DFT results

monoclinic GaIn$_{3}$NSb$_{3}$ (Pm) by TASK => density of states N(E) averaged over approximately E$_{F}$ ± 0.2 eV 0.083 states/eV per atom
ZrCrGe (I4/mmm) by r²SCAN (remark: not the ground state; doubtful) => density of states N(E) averaged over approximately E$_{F}$ ± 0.2 eV 0.547 states/eV per atom
PbSbNO2 (P4/mmm) by LDA => density of states N(E) averaged over approximately E$_{F}$ ± 0.2 eV 0.103 states/eV per atom
orthorhombic NiIrHf (Cmcm) by HISS => density of states N(E) averaged over approximately E$_{F}$ ± 0.2 eV 0.450 states/eV per atom
tetragonal W$_{3}$Si$_{2}$ (P4/mbm), +1% biaxial strain in the (001) plane by vdW-DF-cx => density of states N(E) averaged over approximately E$_{F}$ ± 0.2 eV 0.510 states/eV per atom
Ca2Cu2PAs (P-6m2) by LDA => density of states N(E) averaged over approximately E$_{F}$ ± 0.2 eV 0.170 states/eV per atom
cubic PdCoV$_{6}$ (Pm$\bar{3}$) by HSE03 => density of states N(E) averaged over approximately E$_{F}$ ± 0.2 eV 0.919 states/eV per atom
orthorhombic Al$_{2}$Ru$_{3}$Si (Cmmm), +4.5% biaxial strain in the (100) plane by HSE06 => density of states N(E) averaged over approximately E$_{F}$ ± 0.2 eV 0.350 states/eV per atom
HfZn3Ga3 (R-3m), -1.5% biaxial strain in the (0001) plane by PBEsol => density of states N(E) averaged over approximately E$_{F}$ ± 0.2 eV 0.259 states/eV per atom, energy relative to the unstrained structure 5.910 meV atom⁻¹, average in-plane stress (σ$_{xx}$ + σ$_{yy}$)/2 (tensile > 0) -3.784 GPa
orthorhombic CuIr$_{2}$Zr$_{3}$ (Cmmm), -1.5% uniaxial strain along [001] by WC => density of states N(E) averaged over approximately E$_{F}$ ± 0.2 eV 0.669 states/eV per atom
cubic Pd$_{5}$Ba (F$\bar{4}$3m) by PBEsol => density of states N(E) averaged over approximately E$_{F}$ ± 0.2 eV 0.758 states/eV per atom
monoclinic Sn$_{5}$MnV$_{2}$Si (C2), +3.6% biaxial strain in the (001) plane by r²SCAN => density of states N(E) averaged over approximately E$_{F}$ ± 0.2 eV 0.616 states/eV per atom, spin polarization near E$_{F}$ 10.96 %, largest atomic spin magnetic moment 3.655 Bohr magnetons, energy relative to the unstrained structure 3.998 meV atom⁻¹, average in-plane stress (σ$_{xx}$ + σ$_{yy}$)/2 (tensile > 0) 0.980 GPa
tetragonal SnTe$_{3}$ (P4/nmm) by MS2 (remark: doubtful) => density of states N(E) averaged over approximately E$_{F}$ ± 0.2 eV 0.451 states/eV per atom
trigonal In$_{2}$NiPd (P3m1) by rSCAN => density of states N(E) averaged over approximately E$_{F}$ ± 0.2 eV 0.596 states/eV per atom
tetragonal Ni$_{4}$LaCaAs$_{4}$ (P4/mmm) by HSE12 => density of states N(E) averaged over approximately E$_{F}$ ± 0.2 eV 0.277 states/eV per atom, Hill shear modulus 59.47 GPa, VRH Young's modulus 151.7 GPa, elastic tensor component C$_{11}$ 210.4 GPa, elastic tensor component C$_{12}$ 47.07 GPa, elastic tensor component C$_{13}$ 78.49 GPa
tetragonal MnLaO$_{3}$ (P4/mbm) by r²SCAN => density of states N(E) averaged over approximately E$_{F}$ ± 0.2 eV 0.121 states/eV per atom, spin polarization near E$_{F}$ 100 %, largest atomic spin magnetic moment 3.537 Bohr magnetons; vs measured: MnLaO3 (orthorhombic, Pnma): ordered moment 3.7 μB (for Mn, 4.2 K)